r2SCAN+U predicts that MnCeK2O4 [P2/c] has a computed E_gap of 1.36 eV.
r2SCAN+rVV10 gives BiAl4As3 [P-43m] a heat of formation of -0.40 eV atom⁻¹.